According to detailed balance with unit sticking on r²SCAN+rVV10//rev-vdW-DF2, HI adsorbed on Si-terminated CoSi2(111) (remark: the same calculation in rev-vdW-DF2 missed its lab check on binding energies; some starts fell apart, so it may be short-lived) has a log10(kd/s⁻¹) for desorption at 200 °C of 12.0, a log10(kd/s⁻¹) for desorption at 300 °C of 12.4 and a log10(kd/s⁻¹) for desorption at 400 °C of 12.6. According to BEEF-vdW on rescaled rev-vdW-DF2 geometries, P-substituted Al3Sc(111) (one Al replaced in the terminating Al/Sc plane) (remark: the same calculation in rev-vdW-DF2 missed its lab check on pure metals) has a ΔE_sub (P from PH3(g) − 3/2 H2(g), Al to Al(s)) of -0.87 eV and a segregation energy E_seg with respect to the same type of site at a depth of 4.9 Å (negative if this site is favoured) of -0.77 eV. At the r²SCAN+rVV10 level, a polar o-phase (Pca21) ZrO2 (101) film with 8 layers of metal ions and vacuum on both sides (polar axis c, with 3 × (O replaced by 2 F) on each face per 37 Å² cell) (remark: not checked against measurements; it may have no barrier to the lower form; only metastable) shows an interlayer relaxation between cation layers 7 and 8 relative to the bulk (numbered from the positive polar surface) of 2.6 %. At the HSE06-D3(BJ)//r²SCAN+rVV10 level, the reaction N-H* + Ru(C6H6)(chd) → N-Ru(C6H6)(chd·H)* (Ru(C6H6)(chd) = (benzene)(1,3-cyclohexadiene)ruthenium) on amorphous Si3N4 surface with 4.3 NH2 nm⁻² and 4.3 NH nm⁻² (1.16 nm² cell) (remark: not checked against measurements; its edge-sharing tetrahedra may be unusually reactive; one patch of a glass that a learned potential made; other bonds change too; the slab has a lower form) shows a ΔE, separated reactants → adsorbed products of -0.07 eV. At the CCSD(T)//ωB97X-D3(BJ) level, the gas-phase dissociative ionization e⁻ + SiHF2Cl → SiF2Cl⁺ + H + 2 e⁻ (remark: not checked against measurements) shows a reaction threshold energy from thermochemistry at 0 K of 12.69 eV. At the r²SCAN-D4//ωB97X-D3(BJ) level, the homogeneous gas-phase protolytic reaction between Al(CH3)2Cl and HCOOH producing Al(HCOO)(CH3)Cl and CH4 shows a molar reaction enthalpy ΔrH at T = 298 K of -208.1 kJ mol⁻¹. According to B3LYP-D4/C-PCM, the second transition state in the aqueous cleavage of the Si-Cl bond of SiCl2(OH)-Cl by HF2⁻ (3 further explicit waters, etchant at 1 mol/L, associative path; at this point: Si-Cl breaks) has a distance between the central Si and the leaving Cl of 2.645 Å and an absolute value of the imaginary frequency of 108 cm⁻¹. At the PBEsol + Landauer transport level, the Σ11 (77-1)/(-5-57)[1-10] asymmetric tilt grain boundary in rock-salt TiN (remark: the same calculation in r2SCAN missed its lab check on pure metals' clean boundaries) shows a specific resistance (resistance × area) of 1.23 fΩ m², an electron reflection coefficient R (mean), (77-1) side incidence of 60.6 %, an electron reflection coefficient R (mean), (-5-57) side incidence of 62.0 % and an area-normalized Landauer conductance of 0.4977 ×10¹⁵ S/m². According to transition-state theory on ωB97M-V//r²SCAN+rVV10, the reaction SiMe3(NHSiMe3) → hmds* + H* (by N-H scission, opening one of the surface's Si-O bonds; SiMe3(NHSiMe3) = hexamethyldisilazane) on amorphous SiO2 with a methylated surface, used as a model of SiOCH, having 2.8 Si-CH3 and 1.4 OH per square nanometer (1.45 nm² cell, gas at 10 Pa) (remark: r2SCAN+rVV10 missed its lab check on sticking probabilities; a higher saddle may lie on the way; one patch of a glass that a learned potential made; the saddle may be that of another motion; the slab may have a lower form; with estimated vibrations) has a lg(k/s⁻¹) for the reaction starting from the adsorbed state, 250 °C of -7.8. At the LC-ωPBE-D3(BJ)/SMD//B3LYP-D4 level, the aqueous oxidation of the Si-Si bond of Si(SiH3)(OH)2-SiH3 (a cluster model of silicon) by H2SO5 (3 further explicit waters, etchant at 1 mol/L, its parts already together, one-step oxidation) (remark: this method missed its lab check) shows a Gibbs free energy of the reactant complex relative to the separated reactants at 25 °C of 16.2 kJ mol⁻¹, a Gibbs energy of the transition state relative to the separated reactants (2 Si-O bonds form, Si-Si breaks, O-O breaks and H transfer, 25 °C) of 146.1 kJ/mol and a Gibbs energy ΔG of the post-reactive complex relative to the reactants at infinite separation (25 °C) of -534.7 kJ mol⁻¹. According to rev-vdW-DF2, Ta-doped stepped Ru(10-15) (one dopant atom on the Ru site 2.3 Å below the surface) (remark: this method missed its lab check on pure metals) has a Ta_Ru defect formation energy with chemical potentials from solid Ta and solid Ru of -1.15 eV and a segregation energy E_seg with respect to the same type of site at a depth of 3.9 Å (negative if this site is favoured) of -0.27 eV. According to PBE0-D3(BJ)//ωB97X-D3(BJ), the gas-phase dissociative ionization e⁻ + HfEt(NMe2)3 → HfEt(NMe2)2⁺ (rearranged) + NMe2 + 2 e⁻ (remark: not checked against measurements) has a reaction threshold energy from thermochemistry at 0 K of 9.34 eV. At the PBE0-D3(BJ)//ωB97X-D3(BJ) level, gaseous Ir(PMe3) (name: (trimethylphosphine)iridium) (remark: not checked against measurements) shows an IE_v of 6.69 eV and an adiabatic ionisation energy of 6.53 eV. According to r2SCAN, an O atom (bonded to 1 In and 2 Ga at 1.84 to 2.34 Å) in In-Ga-Zn oxide (amorphous, 3:1:2 metal atomic ratio) (defect-free, quenched sample 6) (remark: such values missed their lab check; a learned potential made the glass) has an oxygen-17 quadrupolar coupling C_Q of 4.42 MHz and an electric field gradient asymmetry parameter of 0.61. According to optB88-vdW//rev-vdW-DF2, the decomposition CH2NH* → CH2N* + H* over Al-terminated γ-TiAl(110) (remark: not checked against measurements) has an energy of reaction with all species adsorbed separately of -1.12 eV. According to B2GP-PLYP-D3(BJ)//ωB97X-D3(BJ), dissociative ionization of gas-phase CH2Cl2 by electron impact to give CH2Cl⁺ + Cl + 2e⁻ (remark: this method's mean absolute error is over its lab check's limit) has a reaction threshold energy from thermochemistry at 0 K of 11.96 eV.